Calculated properties

crystal & space group & case & method & result \\
\hline
TlSe-type InGaSe2 & I4/mcm & +0.8% uniaxial strain along [110] & BEEF-vdW & volume 27.9 Å³ per atom \\
C8H4I2O2 & C2/c & - & rev-vdW-DF2 & calculated band-gap energy 3.23 eV \\
Ba2SiOSe3 & P21/m & - & HSE06 & volume 30.8 Å³ per atom \\
C2H8BrN & C2/m & - & r2SCAN+D3(BJ) & conduction-band effective mass 0.92 m_0 \\
Al$_{4}$BAs$_{3}$Sb$_{2}$ & Cm & - & r²SCAN & calculated lowest direct bandgap 0.959 eV \\
LiLuS$_{2}$ & R$\bar{3}$m & under biaxial strain of -4.5% in the (0001) plane & PBEsol & volume 17.5 Å³ per atom \\
Ga$_{2}$Si$_{2}$O$_{7}$ & C2/m & in the unit cell of In$_{2}$Si$_{2}$O$_{7}$ & HSE06 & calculated lowest direct bandgap 3.887 eV \\
Sn8Ge7Si & P3m1 & +0.5% biaxial strain in the (11-20) plane & PET-OMat-S (machine-learned potential) & E(ε) − E(0) 0.416 meV atom⁻¹; mean in-plane stress (negative in compression) 0.452 GPa \\
AgAu$_{3}$Al$_{4}$O$_{8}$ & Imm2 & - & PBEsol & calculated band-gap energy 0.73 eV \\
SrMg$_{2}$Hg$_{2}$ & I4/mmm & under biaxial strain of +1.6% in the (100) plane & r²SCAN & c-axis length 13.01 Å; mass density 6.767 g/cm3; mean NN distance 2.996 Å; smallest first-neighbour distance of strontium 3.505 Å; longest Sr bond length in the first coordination shell 4.026 Å \\
CoNi2Ge & P4/mmm & - & WC & electronic DOS in a window of about ±0.2 eV centered on the Fermi energy 0.894 states/eV per atom; average Fermi velocity 1.643 10⁵ m/s; DOS spin polarization near E$_{F}$ -41.35 %; largest local magnetic moment (spin contribution) 0.611 μ_B \\
Hf2Al2C3 & C2/m & - & r²SCAN & volume 12.6 Å³ per atom \\
AgAuTl2Te8 & P-1 & - & PET-MAD-S 1.6 (machine-learned potential) & polycrystalline shear modulus in the Voigt-Reuss-Hill approximation 8.31 GPa; aggregate Young's modulus Y (VRH) 21.97 GPa; Poisson's ratio (Voigt–Reuss–Hill average) 0.323; isotropic aggregate V$_{P}$ 2.046 km s⁻¹; v$_{t}$ (polycrystal) 1.047 km s⁻¹; θ$_{D}$ from elastic constants 110.4 K \\
Ba2RuHgO6 & Fm-3m & - & BEEF-vdW & net spin moment 0.20 μB/atom \\
Fr$_{3}$Bi & P6$_{3}$/mmc & - & r²SCAN & volume 62.4 Å³ per atom \\
Rh$_{2}$Co$_{3}$ & Fmmm & at 10 GPa & r²SCAN & electronic DOS in a window of about ±0.2 eV centered on the Fermi energy 1.076 states/eV per atom; DOS spin polarization near E$_{F}$ -47.77 %; largest local magnetic moment (spin contribution) 2.027 μ_B \\